compound; symmetry; functional; states at Fermi level with spin-orbit coupling [per eV per atom]
Ca2PdPt2; C2/c; r²SCAN; 0.37